Calculated properties

## ordered CsSnI0.5Cl2.5 [Amm2]
r²SCAN+rVV10 results
calculated smallest direct gap: 1.22 eV
calculated fundamental gap including spin–orbit effects: 1.04 eV

## RhAgTeO6 [P-31c]
r²SCAN results
electron occupation of the 5p subshell per tellurium atom: 1.2
centroid of the occupied Te 5p PDOS (E_F = 0): -6.30 eV
electron occupation of the 2p subshell per oxygen atom: 4.9
centroid of the occupied O 2p PDOS (E_F = 0): -3.72 eV

## ordered Ba0.5Ca0.5S [P4/nmm]
r²SCAN+rVV10 results
splitting of the top two valence bands: 0.00 eV

## Bi2SnPd8 [C2/m]
r²SCAN results
remark: metallic, and in good metals electrons carry most of the heat
bulk/shear modulus ratio: 4.80
longitudinal acoustic velocity: 3.72 km s⁻¹
transverse elastic wave velocity v_t: 1.50 km s⁻¹
mean sound speed: 1.70 km s⁻¹
Debye characteristic temperature: 195 K
lower limit of lattice thermal conductivity: 0.56 W m⁻¹ K⁻¹

## LaAu2Zn4 [Cmmm]
r²SCAN results
interband contribution to ε_2 at 0.5 eV: 52
interband contribution to ε_2 at 0.75 eV: 37
interband contribution to ε_2 at 1 eV: 37
interband contribution to ε_2 at 1.25 eV: 27
interband contribution to ε_2 at 1.5 eV: 24
interband contribution to ε_2 at 2 eV: 20

## C5H13N3O5 [P21]
r²SCAN+rVV10 results
electron effective mass along a: 4.0 m_0
m_e*[010]: 9.7 m_0

## Tl2InVF6 [P-1]
r²SCAN+U results
Curie-Weiss temperature θ_CW: -0.46 K

## Sn2In2Ca [Cmcm]
r²SCAN results
density ρ: 6.35 g/cm^3

## LaB3F12 [P63/m]
r²SCAN results
Bader volume averaged over La sites: 17.2 Å3
Bader volume averaged over B sites: 1.0 Å3
Bader volume averaged over F sites: 14.9 Å3

## AuAc3SiS7 [P63]
r²SCAN+rVV10 results
electron occupation of the 5d subshell per gold atom: 9.6
mean energy of the filled gold 5d states measured from the valence band edge: -3.29 eV
electron occupation of the 6d subshell per actinium atom: 1.8
electron occupation of the 5f subshell per actinium atom: 0.5
mean energy of the filled actinium 5f states measured from the valence band edge: -2.40 eV
electron occupation of the 3p subshell per silicon atom: 2.2

## PdLi2K2O4 [C2/m]
HSE06 results
calculated energy gap: 2.6 eV

## SnRh2La2 [C2/c]
r²SCAN results
plasma frequency ω_p: 2.45 eV
rms electron group velocity at E_F: 2.85 ×10⁵ m/s
product of resistivity and mean free path: 25.0 ×10⁻¹⁶ Ω m²
smallest intraband plasma frequency: 2.33 eV
ħω_p (max): 2.68 eV
figure of merit ρλ along the optimal transport axis: 21.1 ×10⁻¹⁶ Ω m²